DFT results

Within r2SCAN+rVV10, WOCl4 adsorbed on a full inhibitor layer of butanethiol (bound by BuSH → C4H9S* + ½ H2; 5.6 per nm²), less one molecule per cell, on clean TiN(100) (1.78 nm² cell) (remark: it binds more strongly between the inhibitors; the adsorbed precursor is ionized, so this holds only at about one per cell; the reference layer relaxed to a lower form) is found to have a nearest-neighbor distance from the molecule's Cl to inhibitor H of 2.72 angstrom, a Δz of the precursor's W from the undisturbed layer's top heavy atom, positive above it of 1.6 angstrom and a Bader charge of the adsorbate of -0.49 e.
MoO2Cl2 adsorbed on a full inhibitor layer of phenylphosphonic acid (bound by PhPO3H2 + OH* → PC6H6O3* + H2O; 3.4 per nm²) on non-crystalline SiO2 with 4.1 surface OH groups per square nanometer (1.45 nm² cell) was studied in r2SCAN+rVV10 (remark: one patch of a glass that a learned potential made; the slab has a lower form), where its nearest-neighbor distance from the molecule's Cl to inhibitor H equals 2.03 angstrom, its nearest-neighbor distance from the molecule's Mo to inhibitor O equals 2.07 angstrom, its Δz of the precursor's Mo from the undisturbed layer's top heavy atom, positive above it equals -1.6 angstrom and its Bader charge of the adsorbate equals -0.15 e.
MoCl5 adsorbed on a full inhibitor layer of butylphosphonic acid (bound by BuPO3H2 → PC4H10O3* + ½ H2; 4.8 per nm²) on clean (111) facet of Pt (1.67 nm² cell) was studied in r2SCAN+rVV10, where its nearest-neighbor distance from the molecule's Cl to inhibitor H equals 2.06 angstrom, its nearest-neighbor distance from the molecule's Mo to inhibitor O equals 2.08 angstrom, its Δz of the precursor's Mo from the undisturbed layer's top heavy atom, positive above it equals 1.8 angstrom and its Bader charge of the adsorbate equals -0.05 e.
Within r2SCAN+rVV10, MoCl5 adsorbed on a full inhibitor layer of aniline (bound by aniline + OH* → C6H6N* + H2O; 4.6 per nm²) on hydroxylated monoclinic HfO2(-111), with 2.3 terminal OH and 2.3 bridging OH per nm² (1.31 nm² cell) is found to have a nearest-neighbor distance from the molecule's Cl to inhibitor H of 2.71 angstrom, a Δz of the precursor's Mo from the undisturbed layer's top heavy atom, positive above it of 3.3 angstrom and a Bader charge of the adsorbate of -0.37 e.
Within r2SCAN+rVV10, MoCl5 adsorbed on a full inhibitor layer of aniline (bound by aniline → C6H6N* + ½ H2; 3.9 per nm²), less one molecule per cell, on Mo(110) with a (2×1) array of threefold-coordinated O adatoms at a coverage of 0.5 ML (1.82 nm² cell) (remark: the adsorbed precursor is ionized, so this holds only at about one per cell) is found to have a nearest-neighbor distance from the molecule's Cl to inhibitor H of 2.59 angstrom, a Δz of the precursor's Mo from the undisturbed layer's top heavy atom, positive above it of 1.0 angstrom and a Bader charge of the adsorbate of -0.69 e.
Within r2SCAN+rVV10, HfCl4 adsorbed on a full inhibitor layer of butanethiol (bound by BuSH → C4H9S* + ½ H2; 5.9 per nm²), less one molecule per cell, on clean (100) facet of Cu (1.01 nm² cell) (remark: the adsorbed precursor has a lower state, perhaps behind a barrier; the reference layer relaxed to a lower form) is found to have a nearest-neighbor distance from the molecule's Cl to inhibitor H of 2.93 angstrom, a Δz of the precursor's Hf from the undisturbed layer's top heavy atom, positive above it of 2.0 angstrom and a Bader charge of the adsorbate of -0.07 e.
Within r2SCAN+rVV10, MoCl5 adsorbed on a full inhibitor layer of butanethiol (bound by BuSH → C4H9S* + ½ H2; 6.1 per nm²) on clean (110) facet of W (1.48 nm² cell) (remark: the adsorbed precursor is ionized, so this holds only at about one per cell) is found to have a nearest-neighbor distance from the molecule's Cl to inhibitor H of 2.74 angstrom, a Δz of the precursor's Mo from the undisturbed layer's top heavy atom, positive above it of 3.4 angstrom and a Bader charge of the adsorbate of -0.66 e.